According to Boltzmann equation in r²SCAN, with As's mass set to 31, AsGaMg₂N₄ in Pmn2₁ (temperature: 300, grain: 20, mass of: As, mass: 31.0) has a mean phonon thermal conductivity κph for 20 nm grains at 300 K from the Boltzmann transport equation with r2SCAN force constants and an altered mass for one atomic species of 8.41 W/m-K.
According to Boltzmann equation in r²SCAN, with Hf's mass set to 91.2, Ba₃Hf₂O₇ (barium hafnium oxide) in I4/mmm (temperature: 300, grain: 20, mass of: Hf, mass: 91.2) has a mean phonon thermal conductivity κph for 20 nm grains at 300 K from the Boltzmann transport equation with r2SCAN force constants and an altered mass for one atomic species of 2.46 W/m-K.
At the Boltzmann equation in r²SCAN, with Mg's mass set to 65.4 level, ordered Mg₀.₂₅Zn₀.₇₅S in P4̄3m (temperature: 300, grain: 20, mass of: Mg, mass: 65.4) shows a mean phonon thermal conductivity κph for 20 nm grains at 300 K from the Boltzmann transport equation with r2SCAN force constants and an altered mass for one atomic species of 3.83 W/m-K.
At the Boltzmann equation in r²SCAN, with Sb's mass set to 74.9 level, Mg2Si2SbP3 in C2 (temperature: 300, grain: 20, mass of: Sb, mass: 74.9) shows a mean phonon thermal conductivity κph for 20 nm grains at 300 K from the Boltzmann transport equation with r2SCAN force constants and an altered mass for one atomic species of 3.64 W/m-K.
At the Boltzmann equation in r²SCAN, with Ti's mass set to 91.2 level, Ti₃WN₆ (titanium tungsten nitride) in Cmc2₁ (temperature: 300, grain: 20, mass of: Ti, mass: 91.2) shows a mean phonon thermal conductivity κph for 20 nm grains at 300 K from the Boltzmann transport equation with r2SCAN force constants and an altered mass for one atomic species of 2.71 W/m-K.
At the Boltzmann equation in r²SCAN, with Hg's mass set to 69.7 level, Ga₄HgSb₄Te in R3m (temperature: 300, grain: 20, mass of: Hg, mass: 69.7) shows a mean phonon thermal conductivity κph for 20 nm grains at 300 K from the Boltzmann transport equation with r2SCAN force constants and an altered mass for one atomic species of 1.88 W/m-K.
According to Boltzmann equation in r²SCAN+rVV10, with S's mass set to 79, ordered ZnTe₀.₂₅S₀.₇₅ in R3m (temperature: 300, grain: 20, mass of: S, mass: 79.0) has a mean phonon thermal conductivity κph for 20 nm grains at 300 K from the Boltzmann transport equation with r2SCAN force constants and an altered mass for one atomic species of 3.34 W/m-K.
According to Boltzmann equation in r²SCAN, with Ag's mass set to 4, Ag₂Ta₄O₁₁ (silver tantalum oxide) in R3̄c (temperature: 300, grain: 20, mass of: Ag, mass: 4.0) has a mean phonon thermal conductivity κph for 20 nm grains at 300 K from the Boltzmann transport equation with r2SCAN force constants and an altered mass for one atomic species of 1.49 W/m-K.